[r2SCAN+U+rVV10 and HSE06] CoC4O4·4H2O [C2/c]: static εr = 6
[r²SCAN] Sr3MgGeN4 [Pnna]: static εr = 16
[r2SCAN and r2SCAN+rVV10] Sn3TeS8 [R-3m]: static εr = 26
[r2SCAN and r2SCAN+rVV10] antarcticite (CaCl2·6H2O): static εr = 7